DFT results

- AlB$_4$P$_3$As$_2$ (No. 160), O at the P position (OP) (site 1 of 3), 1 in 12: DFT-LDA (remark: doubtful: it includes the strain energy of another functional's geometry) energy of substitution -0.66 eV
- IrSn (No. 164), Be at the Sn position (BeSn), 1 in 18: r2SCAN meta-GGA energy of substitution 1.24 eV
- Ti$_6$MnP$_2$ (No. 157), vanadium at the Ti position (12-fold site), 1 in 18: r2SCAN meta-GGA energy of substitution -0.03 eV
- LaCuIn (No. 157), Zn at the In position (ZnIn), 1 in 9: DFT (PBEsol) energy of substitution 0.57 eV
- GeSe$_2$ (No. 122), Mo at the Ge position (MoGe), 1 in 10: HSE06 hybrid DFT energy of substitution 0.87 eV
- Hf$_2$ZrN$_2$ (No. 160), H at the N position (HN) (next to 3 Hf and 3 Zr), 1 in 14: rev-vdW-DF2 (remark: doubtful: it includes the strain energy of another functional's geometry) energy of substitution 3.64 eV
- Zr$_6$CoSn$_2$ (No. 189), Hf at the Zr position (HfZr) (13-fold site), 1 in 18: MACE-MPA-0 (machine-learned potential) energy of substitution 0.26 eV
- K2NiF4-type Ca$_2$SiO$_4$, Mo at the Si position (MoSi), 1 in 5: r2SCAN+rVV10 (remark: doubtful: the run may have ended in a false, metastable or unconverged electronic or spin state) energy of substitution 4.14 eV